DFT results

Crystal, Space group, System, Method, Remark, Result
PtNi6Ge, P-6m2, "neutral Ni vacancy (site 1 of 2), 24-atom cell", r2SCAN, -, mean outward relaxation of the nearest neighbours around the defect -0.024 angstrom; displacement d_max of the most displaced host atom 0.047 angstrom
NiFe2Mn, #187, "neutral vacancy on the manganese sublattice, 36-atom simulation cell", r2SCAN, -, mean outward relaxation of the nearest neighbours around the defect 0.005 angstrom; displacement d_max of the most displaced host atom 0.046 angstrom
Zn7S4Se3, #8, "neutral vacancy on the selenium sublattice (site 3 of 3), 28-atom simulation cell", HSE06, -, mean outward relaxation of the nearest neighbours around the defect -0.253 angstrom; displacement d_max of the most displaced host atom 0.632 angstrom
Ga6PAs2Sb3, #156, "neutral antimony antisite on the phosphorus site, 48-atom simulation cell", PBEsol, -, mean outward relaxation of the nearest neighbours around the defect 0.174 angstrom; displacement d_max of the most displaced host atom 0.187 angstrom
In3AuSr3Ge2, #157, "neutral vacancy on the germanium sublattice, 27-atom simulation cell", PBEsol, -, mean outward relaxation of the nearest neighbours around the defect -0.008 angstrom; displacement d_max of the most displaced host atom 0.105 angstrom
Zn4AuCa2Si3, #115, "neutral vacancy on the silicon sublattice (8-fold site), 30-atom simulation cell", r2SCAN, -, mean outward relaxation of the nearest neighbours around the defect -0.017 angstrom; displacement d_max of the most displaced host atom 0.084 angstrom
SnNi2Sc5, #69, "neutral nickel antisite on the tin site, 32-atom simulation cell", r2SCAN, -, mean outward relaxation of the nearest neighbours around the defect -0.087 angstrom; displacement d_max of the most displaced host atom 0.143 angstrom
cadmium(II) sulfide, #186, "neutral vacancy on the cadmium sublattice (site 1 of 2), 32-atom simulation cell", r2SCAN, -, mean outward relaxation of the nearest neighbours around the defect -0.002 angstrom; displacement d_max of the most displaced host atom 0.145 angstrom
GaAu3Sr2, #25, "neutral gold antisite on the gallium site, 24-atom simulation cell", r2SCAN, -, mean outward relaxation of the nearest neighbours around the defect 0.178 angstrom; displacement d_max of the most displaced host atom 0.187 angstrom
BiAgLa2, #123, "neutral vacancy on the lanthanum sublattice, 32-atom simulation cell", r2SCAN, -, mean outward relaxation of the nearest neighbours around the defect -0.051 angstrom; displacement d_max of the most displaced host atom 0.300 angstrom
In4Pd3Pt, #146, "neutral vacancy on the platinum sublattice, 32-atom simulation cell", r2SCAN, -, mean outward relaxation of the nearest neighbours around the defect -0.051 angstrom; displacement d_max of the most displaced host atom 0.092 angstrom
Ga3Sc7N2, #65, "neutral vacancy on the scandium sublattice (site 1 of 4), 24-atom simulation cell", r2SCAN, -, mean outward relaxation of the nearest neighbours around the defect 0.185 angstrom; displacement d_max of the most displaced host atom 0.185 angstrom
InPt5, #12, "neutral vacancy on the platinum sublattice (site 3 of 3), 36-atom simulation cell", r2SCAN, -, mean outward relaxation of the nearest neighbours around the defect -0.051 angstrom; displacement d_max of the most displaced host atom 0.125 angstrom
CsTlZn2Sb2, P-3m1, "neutral Zn-on-Sb antisite, 24-atom cell", r2SCAN, -, mean outward relaxation of the nearest neighbours around the defect -0.094 angstrom; displacement d_max of the most displaced host atom 0.354 angstrom
KNaLi2S2, P4mm, "neutral K-on-Na antisite, 24-atom cell", r2SCAN, -, mean outward relaxation of the nearest neighbours around the defect 0.022 angstrom; displacement d_max of the most displaced host atom 0.084 angstrom
AuPd2RhMg4, #166, "neutral vacancy on the gold sublattice, 32-atom simulation cell", r2SCAN, doubtful: the result may have an error that comes from the set-up or the analysis, mean outward relaxation of the nearest neighbours around the defect -0.015 angstrom
MoTi, #59, "neutral vacancy on the titanium sublattice (next to 8 Mo and 6 Ti), 32-atom simulation cell", r2SCAN, -, mean outward relaxation of the nearest neighbours around the defect -0.006 angstrom; displacement d_max of the most displaced host atom 0.097 angstrom
Tl2ScLaSe4, #10, "neutral vacancy on the selenium sublattice (next to 1 La, 2 Sc and 3 Tl), 32-atom simulation cell", r2SCAN, -, mean outward relaxation of the nearest neighbours around the defect -0.081 angstrom; displacement d_max of the most displaced host atom 0.427 angstrom
In2Tl3I5, #12, "neutral vacancy on the iodine sublattice (next to 1 In and 5 Tl), 30-atom simulation cell", r2SCAN, -, mean outward relaxation of the nearest neighbours around the defect -0.145 angstrom; displacement d_max of the most displaced host atom 0.285 angstrom
RhMnCaP2, #119, "neutral vacancy on the rhodium sublattice, 25-atom simulation cell", r2SCAN, -, mean outward relaxation of the nearest neighbours around the defect -0.223 angstrom; displacement d_max of the most displaced host atom 0.244 angstrom
Ni8Cu3, C2/m, "neutral Cu vacancy (next to 2 Cu and 10 Ni), 33-atom cell", r2SCAN, -, mean outward relaxation of the nearest neighbours around the defect -0.039 angstrom; displacement d_max of the most displaced host atom 0.051 angstrom
AuPd4Pt3, #12, "neutral vacancy on the platinum sublattice (next to 8 Pd and 4 Pt), 32-atom simulation cell", r2SCAN, -, mean outward relaxation of the nearest neighbours around the defect -0.050 angstrom; displacement d_max of the most displaced host atom 0.078 angstrom
MoWSe4, #160, "neutral selenium antisite on the molybdenum site, 24-atom simulation cell", r2SCAN+rVV10, -, mean outward relaxation of the nearest neighbours around the defect 0.100 angstrom; displacement d_max of the most displaced host atom 0.167 angstrom
La9ScSn2, P4/mmm, "neutral La vacancy (site 3 of 4), 24-atom cell", r2SCAN, -, mean outward relaxation of the nearest neighbours around the defect -0.173 angstrom; displacement d_max of the most displaced host atom 0.593 angstrom
GeSi7, #31, "neutral silicon antisite on the germanium site, 32-atom simulation cell", r2SCAN, -, mean outward relaxation of the nearest neighbours around the defect -0.034 angstrom; displacement d_max of the most displaced host atom 0.037 angstrom
ZnPd4Ca2Sb3, #115, "neutral vacancy on the antimony sublattice (4-fold site), 30-atom simulation cell", r2SCAN, -, mean outward relaxation of the nearest neighbours around the defect -0.744 angstrom; displacement d_max of the most displaced host atom 0.747 angstrom
Al2Fe, #227, "neutral vacancy on the aluminum sublattice (12-fold site), 24-atom simulation cell", r2SCAN, -, mean outward relaxation of the nearest neighbours around the defect -0.072 angstrom; displacement d_max of the most displaced host atom 0.162 angstrom
InAl7P6As2, Cm, "neutral As-on-Al antisite (site 4 of 7), 32-atom cell", HSE06, -, mean outward relaxation of the nearest neighbours around the defect 0.113 angstrom; displacement d_max of the most displaced host atom 0.131 angstrom
Si7Ge4Sn3, #8, "neutral vacancy on the tin sublattice (next to 3 Si and 1 Sn), 42-atom simulation cell", r2SCAN, -, mean outward relaxation of the nearest neighbours around the defect -0.480 angstrom; displacement d_max of the most displaced host atom 0.691 angstrom
GaRh2V, #139, "neutral gallium antisite on the vanadium site, 32-atom simulation cell", r2SCAN, -, mean outward relaxation of the nearest neighbours around the defect 0.018 angstrom; displacement d_max of the most displaced host atom 0.051 angstrom
Pt2IrZr, #123, "neutral vacancy on the platinum sublattice, 32-atom simulation cell", r2SCAN, -, mean outward relaxation of the nearest neighbours around the defect -0.041 angstrom; displacement d_max of the most displaced host atom 0.095 angstrom
sulphur, #19, "neutral sulfur vacancy (site 1 of 4), 32-atom simulation cell", r2SCAN+D3(BJ), -, mean outward relaxation of the nearest neighbours around the defect -0.893 angstrom; displacement d_max of the most displaced host atom 1.573 angstrom